DFT results

We ran PBEsol ΔSCF on r²SCAN+rVV10 geometries on a C atom (in C3H9Si; bonded to 3 H and Si, and to Al of the surface) of reacted SiMe3Cl (split into C3H9Si (on Al and N) and Cl (on Al)) on bare AlN (10-10) substrate (coverage 1.08 per nm²) (remark: not checked against measurements; other products may be lower) and found that its C 1s core-electron binding energy shift (ΔCEBE) from the C site with 3 H and one Si as bonded neighbours in an isolated SiMe3Cl molecule is -0.43 eV. We ran LDA on a 5-layer stack of WSe2 in AbA BaB CbC BaB AbA stacking (sites lettered from the bottom, anions in capitals) (remark: not checked against measurements; the LDA lacks long-range dispersion) and found that its interlayer binding energy E_b per interface is 12.94 meV/Å^2. When gaseous BMe2I (name: iododimethylborane) is calculated with binary-encounter-Bethe (BEB) theory on Hartree-Fock orbitals with an ωB97M-V threshold (remark: not checked against measurements), the Maxwell-averaged electron ionisation rate coefficient ⟨σv⟩ at T_e = 2 eV is 5.1e-16 m³/s, the Maxwell-averaged electron ionisation rate coefficient ⟨σv⟩ at T_e = 3 eV is 3.7e-15 m³/s, the Maxwell-averaged electron ionisation rate coefficient ⟨σv⟩ at T_e = 5 eV is 2.2e-14 m³/s and the Maxwell-averaged electron ionisation rate coefficient ⟨σv⟩ at T_e = 10 eV is 1e-13 m³/s. We ran r²SCAN on r²SCAN+rVV10 geometries on a C atom (bonded to H and 2 C; C-C 1.39 Å) of gaseous benzaldehyde (isolated molecule) and found that its Q_Bader of C (ground state) is 0.00 e and its Bader charge of C with the core hole (hole charge included) is -1.24 e.